monoclinic FeIr2 (P21/m, no. 11) by r2SCAN → DOS near E_F (about ±0.4 eV) 0.815 states/eV per atom, maximum local spin moment 2.965 μ_B
trigonal HfNbTe4 (P-3m1, no. 164), Bi incorporated on the Nb sublattice, 1 of 4 replaced by r2SCAN → DOS near E_F (about ±0.4 eV) 0.394 states/eV per atom
tetragonal Ag9In2Ga (P4/mmm, no. 123) by PBEsol → DOS near E_F (about ±0.4 eV) 0.317 states/eV per atom
tetragonal Ag6Cu (I4/mmm, no. 139) by LDA → DOS near E_F (about ±0.4 eV) 0.274 states/eV per atom